Calculated properties

At the r²SCAN+rVV10 level, C₁₄H₃₀N₄O₁₀ in No. 2 shows an elastic tensor component C11 of 30.7 GPa, an elastic tensor component C12 of 17.0 GPa, an elastic tensor component C13 of 18.3 GPa, an elastic tensor component C22 of 20.3 GPa, an elastic tensor component C23 of 15.0 GPa and an elastic tensor component C33 of 40.3 GPa.
According to r²SCAN+U, NaVF₄ in No. 14 has an elastic tensor component C44 of 25.1 GPa, an elastic tensor component C55 of 18.0 GPa, an elastic tensor component C66 of 3.8 GPa, an elastic tensor component C15 of 9.4 GPa, an elastic tensor component C25 of 9.9 GPa and an elastic tensor component C35 of -5.8 GPa.